Simulation summary

| formula | case | theory | remark | nuclear quadrupole coupling constant C_Q of ⁶⁷Zn [MHz] |
|---|---|---|---|---|
| amorphous InGaZnO4 cooled from the melt at 270 K/ps | Zn atom (bonded to 5 O at 1.92 to 2.10 Å), no defects, quench #5 | HSE06 on r2SCAN geometries | such values missed their lab check; a learned potential made the glass | 23.2 |